First-principles data

Q: What does r²SCAN give for trigonal PbSiTeO6 [P312]?
A: The magnetic moment is 0.0 Bohr magnetons per atom.